compound & system & theory & remark & result \\
\hline
glassy GeS$_{2}$ & one HCl molecule, at one cell's bottleneck, centred 2.37 Å from the nearest atom of the undisturbed glass, closest contact H to S 2.01 Å & transition-state theory on r2SCAN+rVV10 & not checked against measurements; a learned potential made the glass; for the intact gas, which may also react with the glass; uncertain by an order of magnitude or more; a real film may be far more permeable & log10 P at 200 °C for that cell (dilute-gas permeability P in mol/(m·s·Pa)) -19.2; log10 P at 400 °C for that cell (dilute-gas permeability P in mol/(m·s·Pa)) -18.0 \\
glassy GeSe$_{2}$ & one N2 molecule & transition-state theory on PBE0-D3(BJ) on r2SCAN+rVV10 geometries & not checked against measurements; a learned potential made the glass; uncertain by an order of magnitude or more; a real film may be far more permeable; in some cells the top is approximate, as no saddle converged & 5-cell median of log₁₀ permeability at 25 °C in the dilute limit, with permeability in mol·m/(m²·s·Pa) -24.9; 5-cell median of log₁₀ permeability at 200 °C in the dilute limit, with permeability in mol·m/(m²·s·Pa) -21.1; 5-cell median of log₁₀ permeability at 400 °C in the dilute limit, with permeability in mol·m/(m²·s·Pa) -19.1 \\
glassy TiSi$_{2}$O$_{6}$ & one CO molecule, at one cell's bottleneck, in a ring of 1 Ti, 7 Si and 8 O atoms, centred 1.7 Å from the nearest atom of the undisturbed glass, closest contact O to O 2.58 Å & transition-state theory on r2SCAN+rVV10 & not checked against measurements; a learned potential made the glass; uncertain by an order of magnitude or more; a real film may be far more permeable & log10 P at 25 °C for that cell (dilute-gas permeability P in mol/(m·s·Pa)) -30.9; log10 P at 200 °C for that cell (dilute-gas permeability P in mol/(m·s·Pa)) -25.3; log10 P at 400 °C for that cell (dilute-gas permeability P in mol/(m·s·Pa)) -22.4; log10 P at 900 °C for that cell (dilute-gas permeability P in mol/(m·s·Pa)) -19.3 \\
amorphous SiO$_{2}$ containing one OH for every six silicon atoms (simulated as Si$_{36}$O$_{75}$H$_{6}$) & one Cl2 molecule, at one cell's bottleneck, centred 0.73 Å from the nearest atom of the undisturbed glass, closest contact Cl to H 2.31 Å & transition-state theory on r2SCAN+rVV10 & not checked against measurements; the glass is a bond-switching model; may hold only below about 10^3 Pa; uncertain by an order of magnitude or more; a real film may be far more permeable & log10 P at 25 °C for that cell (dilute-gas permeability P in mol/(m·s·Pa)) -31.7 \\